crystal	symmetry	system	experimental value	functional	remark	result
CsRb₃H₄	Pm3̄m, #221	Ba-for-Cs substitution, 1 in every 4 substituted	-	PBEsol	-	length of lattice vector a 5.985 Å; ⟨d⟩ from the doped site to its 6 NNs 2.718 Å; per-atom volume change ΔV/V0 -2.120 %
1T''-niobium ditelluride	-	Ta-for-Nb substitution (site 1 of 2), 1 in every 9 substituted	-	PBE+D3(BJ)	-	D(E) averaged from about 0.4 eV below to about 0.4 eV above EF 0.407 states/eV per atom
alpha-cristobalite silica(100)	P4₁2₁2, #92	4.9 Å thick film	SiO2 (amorphous): ionisation energy 9.4 eV	HSE06@PBE	-	ionisation energy 9.9 eV
cobalt (Co)	-	(111) slab, approx. thickness 10 Å, Fe instead of the outermost Co	-	LDA	-	DOS(EF) 1.370 states/eV per atom; spin polarization near the Fermi level -38.02 %; maximum local spin moment 2.072 Bohr magnetons
CoFe(100)	Cmmm, #65	8.4 Å thick film	-	PBEsol	-	magnetic moment per atom 2.2 Bohr magnetons per atom
Sr₂CN₂Cl₂	C2/m, #12	-	-	PBE0@PBE	-	computed largest gap near EF 6.290 eV; computed HOMO-LUMO gap 6.290 eV
GaBP₂	P3m1, #156	neutral B self-interstitial, 36-atom supercell, referenced to the pure elements	-	PET-OMat-S (machine-learned potential)	-	E_f 2.2 eV
OsRuP₄	P2₁/c, #14	-	-	PBEsol	-	density ρ 7.967 g/cm³; average distance from each atom to its closest neighbor 2.273 Å; length of lattice vector a 5.774 Å; b-axis length 5.880 Å; lattice parameter c 5.859 Å; β (conventional cell) 119.5 °
InGaSb₂	P3m1, #156	-	-	AM05	doubtful: it includes the strain energy of another functional's geometry	E_f -0.1 eV per atom
CoPd	Pmmm	(110) surface, 8.5 Å film	-	r2SCAN	-	magnetic moment per atom 1.1 Bohr magnetons per atom
Ni	Fm-3m	(111) surface, 4.0 Å film	-	LDA	-	magnetic moment per atom 0.7 Bohr magnetons per atom
TaWSi₄	-	(010) slab, approximately 8 Å in thickness, {001}-oriented in the parent tetragonal frame, aluminum in place of the outermost silicon	-	PBE	-	workfunction 3.2 eV
Y2GeSiO7	Cm	-	-	r2SCAN	-	computed VBM–CBM gap 5.0 eV
HfWO₄(001)	P2₁/c, #14	7.7 Å thick film	-	LDA	doubtful: the gap is so narrow that the bands may be crossed or inverted	computed smallest direct gap 0.125 eV
Mn₃Ir(101̄0)	P6₃/mmc, #194	8.8 Å thick film	-	LDA	doubtful	workfunction 5.2 eV
tungsten ditelluride (WTe₂)	Pmn2₁, #31	2D sheet, 1L	-	LDA	doubtful: it includes the strain energy of another functional's geometry	E_f 0.0 eV per atom
Si₃C₂Ge(110)	C222₁, #20	9.1 Å thick film	-	PW91	-	ionisation energy 4.7 eV
lanthanum hexaboride (LaB₆)	Pm3̄m, #221	neutral B vacancy, 28-atom simulation cell, La-rich chemical potentials	-	PET-OMAD-S (machine-learned potential)	-	E_f 2.2 eV
BaZrTe₆	Amm2, #38	-	-	vdW-DF-cx	-	computed VBM–CBM gap 0.0 eV
zinc-blende GaP	F-43m	(110) surface, 7.8 Å film	surface energy 1.5 J/m² (single crystal, (110) face, indentation bend fracture)	PBEsol	doubtful: it includes the strain energy of another functional's geometry	surface formation energy 0.9 J/m2
silicon (Si)	-	-	shear modulus 67 GPa (diamond, 298 K, in the (111) plane), Young's modulus 170 GPa (single crystal, bulk value), C11 165 GPa (cubic, single crystal, 298 K), C12 64 GPa (cubic, single crystal, 298 K), C44 79.51 GPa (single crystal, 298 K, pure, ultrasonic), Poisson's ratio 0.22 (298 K)	GFN1-xTB (tight binding)	-	isotropic shear modulus μ (Hill approximation) 46.76 GPa; VRH Young's modulus 118.3 GPa; C11 129.0 GPa; C12 61.51 GPa; C44 58.18 GPa; polycrystalline Poisson's ratio ν (Hill average) 0.265
HfTaNbC3	I4mm	W substituting for Nb, 1 in 5	-	MS2	-	D(E) averaged from about 0.4 eV below to about 0.4 eV above EF 0.313 states/eV per atom
MoReS4	Pmma	sheet, 2 layers	-	PBE+D3(BJ)	-	average distance from each atom to its closest neighbor 2.389 Å; vertical distance between the top and bottom atoms 9.346 Å; average spacing between neighboring layers 6.049 Å
SrZnNF	P4/nmm	-	-	AM05	-	cell volume per atom 14 Å³ per atom